- cubic Pt₆In₂B (Fm-3m, #225): r²SCAN ħω_p 3.58 eV, Fermi velocity vF (rms) 3.72 ×10⁵ m/s, ρ0λ product 17.5 ×10⁻¹⁶ Ω m²
- rhombohedral CsNa₂Cu₃As₂ (R-3m, #166): r²SCAN ΔE_hull 0.0 meV per atom, E_coh per atom 2.92 eV per atom, ρ_calc 4.46 g/cc
- orthorhombic Pb(OH)I (Pnma, #62): r²SCAN Pb 6s orbital occupancy per atom 1.9, mean energy of the filled lead 6s states measured from the valence band edge -6.20 eV, Pb 6p orbital occupancy per atom 1.2, mean energy of the filled lead 6p states measured from the valence band edge -2.92 eV, O 2p orbital occupancy per atom 4.9, mean energy of the filled oxygen 2p states measured from the valence band edge -3.70 eV
- tetragonal BaLa₈Co₄ (I4/m, #87): r²SCAN bare intraband plasma frequency ħω_p 1.99 eV, minimum principal-axis bare plasma energy ħω_p,min 1.67 eV, lowest plasmon energy 9.12 eV, quasi-static Q_LSPR (−ε1/ε2) at 633 nm 0.24, solar-weighted absorptance of an optically thick sample 39 %, visible light transmission (VLT) through a 10 nm film 24 %
- Sc2CoAl4Ge2 (I4/mmm): r²SCAN CIELAB lightness L* 73, color coordinate a* 0.00, CIE 1976 b* coordinate 0.00, CIELAB chroma C* 0.00
- KBa2Ta3O10 (P4/mmm): r²SCAN me* (DOS) 0.87 m_e, conduction band effective density of states Nc at 300 K 2e+19 cm^-3, energy separation between the two lowest conduction bands 0.64 eV, hole effective mass 2.2 m_e, density-of-states mass md* for holes 4.0 m_e, 300 K effective density of valence-band states NV 2e+20 cm^-3
- tetragonal Sr₂Cu₃O₄I₂ (I4/mmm, #139): r²SCAN shifted to the HSE06 gap calculated absorption threshold measured from the band-gap energy 0.38 eV, absorption threshold for vertical transitions at α = 10 μm⁻¹ 2.72 eV, direct contribution to the absorption coefficient at 589 nm 0.00 per μm, photovoltaic efficiency limit of a 0.5 μm film from direct optical transitions 7.7 %
- trigonal CaAlNpO₆ (P-31c, #163): HSE06 calculated minimum direct energy gap 2.86 eV, calculated Eg (with SOC) 2.60 eV, calculated lowest direct bandgap including spin-orbit interaction 2.60 eV
- BaAl2Se4 (Cccm): r²SCAN r2SCAN band gap without spin-orbit coupling 3.56 eV
- monoclinic KPb₂SbCl₈ (P2/m, #10): r²SCAN+rVV10 ΔE_hull 76 meV per atom, E_coh per atom 3.12 eV per atom, ρ_calc 3.82 g/cc, formation enthalpy with spin-orbit coupling -1.362 eV per atom
- monoclinic Ce₂Te₄O₁₁ (C2/c, #15): r²SCAN+U ΔEf -2.07 eV per atom
- trigonal RbKSn₂Bi₂ (P3m1, #156): r²SCAN+rVV10 mean atoms-in-molecules (AIM) charge on Rb 0.72 e, mean atoms-in-molecules (AIM) charge on K 0.75 e, mean atoms-in-molecules (AIM) charge on Sn -0.12 e, mean atoms-in-molecules (AIM) charge on Bi -0.62 e
- Zr6Zn23As (Fm-3m): r²SCAN (remark: metallic, and in good metals electrons carry most of the heat) B/G ratio 2.02, longitudinal sound velocity vL 5.00 km/s, transverse wave speed cT 2.73 km/s, mean sound velocity vm 3.05 km/s, Debye temp. 364 K, κL,min 0.94 W/(m K)
- rhombohedral YRuRh₂Ga₄ (R-3m, #166): r²SCAN worst-axis ρ0λ 73.6 ×10⁻¹⁶ Ω m²
- K2NiF4-type SrLaCoO₄ (I4mm, #107): r²SCAN+U nearest-neighbour bond length d(Co–O) 1.90 angstrom, nearest-neighbour bond length d(La–O) 2.41 angstrom, nearest-neighbour bond length d(Sr–O) 2.48 angstrom
- monoclinic CoTi₂S₄ (C2/m, #12): r²SCAN Co 3d partial density of states at the Fermi level per eV per Co atom 0.35, Ti 3d partial density of states at the Fermi level per eV per Ti atom 0.91, S 3p partial density of states at the Fermi level per eV per S atom 0.084
- tetragonal NaCr₂CmO₈ (I-4m2, #119): r²SCAN ΔE_hull 0.0 meV per atom, E_coh per atom 5.23 eV per atom, ρ_calc 5.04 g/cc, total magnetization 0.00 μB per formula unit, formation enthalpy with spin-orbit coupling -2.341 eV per atom
- pseudobrookite Ga₂TiO₅: HSE06 calculated minimum direct energy gap 4.72 eV, calculated Eg (with SOC) 4.63 eV
- rhombohedral BaZn(CO₃)₂ (R-3, #148): r²SCAN mean atomic volume 12.4 Å³ per atom
- tetragonal Ti₅CuZn₂ (I4/mmm, #139): r²SCAN nearest-neighbour bond length d(Ti–Cu) 2.78 angstrom, nearest-neighbour bond length d(Ti–Zn) 2.78 angstrom
- FrHfCl14 (P1): r²SCAN+rVV10 calculated Eg (with SOC) 0.00 eV
- tetragonal NbV₂Fe₃ (P4/mmm, #123): r²SCAN ⟨V_Bader⟩(Nb) 14.9 Å3, ⟨V_Bader⟩(V) 10.6 Å3, ⟨V_Bader⟩(Fe) 14.5 Å3
- CuSn4 (P4/mmm): r²SCAN ħω_p 8.72 eV, Fermi velocity vF (rms) 12.4 ×10⁵ m/s, ρ0λ product 8.49 ×10⁻¹⁶ Ω m², plasma frequency along the direction where it is lowest 8.61 eV, largest intraband plasma frequency 8.96 eV, resistivity scaling figure of merit ρλ for the best axis 8.28 ×10⁻¹⁶ Ω m²
- orthorhombic Pb₂(HF₂)F₃ (Cmcm, #63): HSE06 calculated minimum direct energy gap 5.47 eV, calculated Eg (with SOC) 4.97 eV, calculated lowest direct bandgap including spin-orbit interaction 4.97 eV